{"formula": "CsLaHgBr6", "sg": "P312", "case": "pressurized to 1 GPa", "xc": "DFT-HSE06", "calculated E_gap [eV]": 3.17}